tetragonal (P42/nmc) Hf0.5Zr0.5O2 with Ce on 12.5% of the cation sites, clamped to the polar phase's (001) plane at -2% biaxial strain, in its own lowest orientation, one quasi-random Hf14Zr14Ce4O64 cell | r²SCAN+rVV10 (remark: not checked against measurements) | one third of the trace of the optical dielectric tensor: 5.21
O-deficient t-Hf0.25Zr0.75O2 (P42/nmc) with 1.56% of O sites vacant and uncompensated, stress-free, one quasi-random Zr24Hf8O63 cell | PBEsol (remark: not checked against measurements) | one third of the trace of the optical dielectric tensor: 5.71
t-phase ZrO2 (space group P42/nmc) with 3.12 cation% Si, stress-free, one quasi-random Zr31SiO64 cell | r²SCAN+rVV10 (remark: not checked against measurements) | one third of the trace of the optical dielectric tensor: 5.06
monoclinic (P21/c) HfO2 with Y on 6.25% and Si on 3.12% of cation sites and compensating vacancies on 1.56% of O sites, stress-free, one quasi-random Hf29Y2SiO63 cell | r2SCAN (remark: not checked against measurements) | one third of the trace of the optical dielectric tensor: 4.42